Computed values

Within DFT-r2SCAN, an In atom (bonded to 5 O; 3.56 Å from the defect) at interstitial H (charge -1; as H on metal; nearest metals Zn at 1.6 Å, Ga at 1.8 Å, In at 3.1 Å, Ga at 3.2 Å and Ga at 3.2 Å) in amorphous indium gallium zinc oxide with an atomic ratio of In:Ga:Zn = 1:2:1 (remark: not checked against measurements; a learned potential made the glass; usually not the lowest form at this charge; without the cell's charged background, about 0.2 eV higher per unit of positive charge; with the core hole its sign may differ) is found to have an initial-state In 1s binding-energy shift (relative to its element's mean in the defect-free film) of 0.23 eV and an initial-state In 1s binding-energy shift (relative to the same atom without the defect) of 0.18 eV.
Hf3Ni4Ge4 (Immm) (r2SCAN structure, axes a < b < c) was studied in r²SCAN + Boltzmann transport with a constant relaxation time (remark: this method missed its lab check on Hall coefficients for a constant mean free path; so anisotropic that a polycrystal's value can lie far from the mean), where its ordinary weak-field Hall coefficient at 295 K (negative if electron-like) (field along a) equals 39.0 ×10⁻¹⁰ m³/C, its ordinary weak-field Hall coefficient at 295 K (negative if electron-like) (field along b) equals -0.253 ×10⁻¹⁰ m³/C, its ordinary weak-field Hall coefficient at 295 K (negative if electron-like) (field along c) equals 48.1 ×10⁻¹⁰ m³/C and its ordinary weak-field Hall coefficient at 295 K (negative if electron-like) (averaged over directions) equals 28.9 ×10⁻¹⁰ m³/C.
The reaction MoCl5 → MoCl4* + Cl* at a full inhibitor layer of aniline (bound by aniline → C6H6N* + ½ H2; 3.4 per nm²) on bare WC(0001), ending in W (0.88 nm² supercell, gas pressure 10 Pa) was studied in transition-state theory on r²SCAN+rVV10 (remark: not checked against measurements; each molecule is taken to wait as the bound ion; from a constrained structure, not a true saddle; the top may be a constrained point on the way into the layer; with estimated vibrations), where its log10 of the reaction probability per collision (400 °C) equals 0.0.
Mo(CO)2 bound to the (001) face of β-Mo2N terminated by both molybdenum and nitrogen was studied in rev-vdW-DF2 (remark: this method missed its lab check; the surface itself rearranges), where its formation energy (against Mo(s), CH4(g), H2O(g) and H2(g)) equals 2.51 eV.
a carbon dangling bond (C on a top-layer Si site, with three C neighbors) near the interface between SiO2 and the polar faces of 4H-SiC (model 4) (0.9 Å into the 4H-SiC from interface 1, the Si face, (0001), of 4H-SiC against SiO2, total charge +1, reaction: C-H → bare C + H in a nearby bond) was studied in HISS (remark: one path at one site in one model; the bonds that change differ from those named; more than one step, with one saddle converged; the same calculation in HSE06 missed its lab check), where its reverse barrier equals 0.21 eV.
Within rev-vdW-DF2, CHOH adsorbate on the silicon-terminated (112) face of tetragonal-phase WSi2 (remark: the surface itself rearranges) is found to have a shortest bond from adsorbate C to surface Si of 1.93 Å, a C-H bond length within the adsorbate of 1.10 Å, a C-O bond length within the adsorbate of 1.39 Å and a O-H bond length within the adsorbate of 0.98 Å.
Within harmonic transition-state theory on RPBE//rev-vdW-DF2, the dissociation of adsorbed HCOOH into adsorbed HCOO and H on CO-precovered Rh(111) (6.0 CO per nm²) (cell cross-section 1.01 nm^2) is found to have a log10 of the forward rate constant in s⁻¹ (200 °C) of 6.0, a log10 of the forward rate constant in s⁻¹ (300 °C) of 7.1, a log10 of the forward rate constant in s⁻¹ (400 °C) of 7.8 and a log10 of the backward rate constant in s⁻¹ (300 °C, per site at unit coverages) of 6.1.
The point defect Co(Si) in 4H-SiC (minimum-energy configuration at every charge state) was studied in DFT-HSE06 (remark: the spin is unsure; not checked against measurements), where its transition level above the valence band top at a hydrostatic volume change of -1.5% (-1/-2) equals 1.927 eV, its transition level above the valence band top at a hydrostatic volume change of +1.5% (-1/-2) equals 1.858 eV, its transition level above the valence band top at -2% biaxial strain in the (001) plane (-1/-2) equals 1.897 eV, its transition level above the valence band top at +2% biaxial strain in the (001) plane (-1/-2) equals 1.715 eV, its transition level above the valence band top at -1% strain under uniaxial stress along [100] in the most favourable orientation (-1/-2) equals 1.855 eV and its transition level above the valence band top at +1% strain under uniaxial stress along [100] in the most favourable orientation (-1/-2) equals 1.847 eV.
Within RPBE on rescaled r²SCAN geometries, H(i) diffusion in cubic W (#223) (remark: the same calculation in r2SCAN missed its lab check on activation energies) is found to have a migration barrier for diffusion in three dimensions (without zero-point energy) of 0.27 eV and a migration barrier for diffusion in three dimensions (with zero-point energy from r2SCAN) of 0.25 eV.
The reaction O-H* + ZrCl4 → O-ZrCl3* + HCl (first ligand exchange) on hydroxylated wurtzite ZnO(10-10), with 3.0 terminal OH, 3.0 bridging OH and 3.0 H2O per nm² (periodic surface cell, 1.34 nm²) was studied in ωB97M-V//r²SCAN+rVV10 (remark: not checked against measurements), where its reaction energy (from the separated reactants to the separated products, at the best site found) equals -1.39 eV.
N out-diffusion at the Si-terminated tetragonal MoSi2(112) surface (1.2 N/nm², subsurface (≤ 2.15 Å deep) → surface, most stable site of each) was studied in BEEF-vdW on rescaled rev-vdW-DF2 geometries (remark: not checked against measurements), where its overall barrier (without zero-point energy) equals 0.32 eV.
Within DFT-r2SCAN, an O atom (bonded to 2 In and 1 Ga; 2.13 Å from the defect) at interstitial H (charge +1; as a hydroxyl; nearest metals In at 2.5 Å, In at 2.6 Å, Zn at 2.8 Å, In at 3.1 Å and Ga at 3.3 Å) in amorphous indium gallium zinc oxide with an atomic ratio of In:Ga:Zn = 10:1:1 (remark: such values missed their lab check; a learned potential made the glass) is found to have a quadrupole coupling C_Q of ¹⁷O of 3.28 MHz and a field-gradient asymmetry η of 0.42.
The C(Si)–P(Si) pair in alpha-quartz SiO2 (#154) (charge +1, C1 symmetry, local vibrational mode: the 3rd highest of 4, mainly a stretch of O-P) was studied in DFT-r2SCAN, where its share of the mode's kinetic energy (on an O 1.46 Å from the defect's P) equals 0.48, its share of the mode's kinetic energy (on the defect's P) equals 0.37, its share of the mode's kinetic energy (on an O 1.29 Å from the defect's C) equals 0.02, its share of the mode's kinetic energy (on an O 1.27 Å from the defect's C) equals 0.02, its share of the mode's kinetic energy (on an O 1.28 Å from the defect's C) equals 0.02 and its angle of the motion from the c axis (for the defect's P) equals 70 degrees.
Within optB88-vdW//rev-vdW-DF2, the reaction Al(CH3CH(CH2)CH3)2* + TiCpCl3* → Al(CH3CH(CH2)CH3)2Cl* + TiCpCl2* on Al-terminated γ-TiAl(110) (remark: this method puts whole depositions too far uphill) is found to have a reaction energy (each species adsorbed separately) of -0.92 eV.
a single Mo adatom on Ta(110) with Cu in a quarter of its top layer was studied in r²SCAN+rVV10 (remark: the added element's arrangement is assumed), where its distance to the nearest Ta atom (at its lowest site) equals 2.41 Å, its height above the clean surface's outermost atom (at its lowest site) equals 1.31 Å, its Bader charge (at its lowest site) equals -0.41 e and its magnitude of its Hirshfeld spin moment (at its lowest site) equals 0.00 μB.
The reaction Ru(EtCp)(dmpd) → C14H19Ru* + H* (by C-H scission; Ru(EtCp)(dmpd) = (2,4-dimethylpentadienyl)(ethylcyclopentadienyl)ruthenium) at a full inhibitor layer of acetic acid (bound by AcOH → C2H3O2* + ½ H2; 7.6 per nm²), less one molecule per cell, on bare Ru(0001) (1.57 nm² cell, gas at 10 Pa) was studied in transition-state theory on optB88-vdW//r²SCAN+rVV10 (remark: not checked against measurements; a product has no bond to the surface, and might desorb; with estimated vibrations), where its log10 of the reverse rate constant in s⁻¹ (250 °C) equals 7.2.
A Zn atom (neighbours O at 2.01, 2.13, 2.15, 2.26 and 2.34 Å; H at 1.71 Å; nearest metal Zn at 2.82 Å; 1.71 Å from the defect) at interstitial H (charge -1; as H on metal; nearest metals Zn at 1.7 Å, Zn at 1.7 Å, In at 2.6 Å, Zn at 2.8 Å and Zn at 3.0 Å) in amorphous In-Zn oxide (In:Zn = 1:3) was studied in HSE06 on r²SCAN geometries (remark: such values missed their lab check; a learned potential made the glass; usually not the lowest form at this charge; includes a lasting rearrangement of the glass), where its quadrupole coupling C_Q of ⁶⁷Zn equals 14.8 MHz and its field-gradient asymmetry η equals 0.52.
Within optB88-vdW on rev-vdW-DF2 geometries, an ordered monolayer of the phosphonic acid C8H19O3P (R-PO(OH)2 → RPO3* + H2, R = octyl) on pristine Cu(111) (packing density 4.55 molecules/nm², 1 per supercell) (remark: not checked against measurements; noisy by about 0.05 eV) is found to have a work function of the uncoated surface of 5.08 eV.
Mn on Ga's site next to a vacancy of Ga in wurtzite GaN (P63mc) (net spin 3 μB at charge -2 and 4 μB at charge -3) was studied in DFT-r2SCAN (remark: such values missed their lab check), where its relaxation energy (charge -2, from the geometry of charge -3) equals 0.52 eV, its Huang Rhys factor (charge -2, from the geometry of charge -3) equals 11, its effective phonon energy (charge -2, along the -2/-3 configuration coordinate) equals 40 meV, its relaxation energy (charge -3, from the geometry of charge -2) equals 0.63 eV, its Huang Rhys factor (charge -3, from the geometry of charge -2) equals 14 and its effective phonon energy (charge -3, along the -2/-3 configuration coordinate) equals 40 meV.
a free-standing (001) slab of monoclinic (P21/c) ZrO2 with 4 cation layers (lattice relaxed parallel to the surface, original as-cut areas, both faces bare) was studied in HSE06 on r²SCAN+rVV10 geometries (remark: not checked against measurements; the film left that phase as it relaxed, and what it became depends on the search), where its excess energy per surface area (mean of both faces, relative to the crystal) equals 0.877 J/m², its energy relative to the bulk monoclinic (P21/c) phase equals 367.4 meV per cation and its magnitude of the difference between its faces' vacuum levels equals 0.00 eV.
Within B2GP-PLYP-D3(BJ)//ωB97X-D3(BJ), the gas-phase dissociative electron attachment e⁻ + MnBr2 → MnBr⁻ + Br (remark: not checked against measurements) is found to have a thermochemical threshold energy at 0 K of 2.46 eV.
N(i) diffusion in cubic Fe (#229) (FM, p_NH3 = p_H2 = 1 bar, dilute approx., compound phases excluded) was studied in r²SCAN + harmonic transition-state theory on rescaled RPBE geometries and vibrations (remark: the same calculation in RPBE missed its lab check on diffusivities; this functional tends to overestimate metals' moments; beyond the dilute limit, so only a formal value), where its log10 of the permeability in atoms/(m s) (400 °C) equals 13.9 and its log10 of the permeability in atoms/(m s) (800 °C) equals 17.8.
Within r²SCAN+rVV10//rev-vdW-DF2, the reaction Mo(acac)* + O* → Mo* + CH3C(O)2CHC(CH3)O* on Mo(321) (acac: acetylacetonate) (remark: this method puts whole depositions too far uphill) is found to have a reaction energy (each species adsorbed separately) of 1.42 eV.
Al/Ir-terminated IrAl(110) with adsorbed Ir(CH2CHCH2)(CH2CHCH) was studied in optB88-vdW//rev-vdW-DF2 (remark: the same calculation in rev-vdW-DF2 missed its lab check), where its formation energy (against Ir(s), CH4(g) and H2(g)) equals 4.99 eV.